Computed values

According to r²SCAN+rVV10, the etch step (*Ge)(*GeH)2GeH + HBr(g) → (*GeH)2GeHBr + *GeH (HBr breaking the Ge-Ge back bond) on H-covered Ge(110) with one adatom bound to each topmost Ge (cell area 1.36 nm²) has a Ge-Br distance at the transition state (a bond that the reaction forms) of 3.07 Å, a Ge-H distance at the transition state (a bond that the reaction forms) of 1.97 Å, a scissile Br–H bond length in the transition structure of 1.89 Å, a scissile Ge–Ge bond length in the transition-state geometry of 3.05 Å and a ν_imag(TS) (lower bound) of 732 cm⁻¹.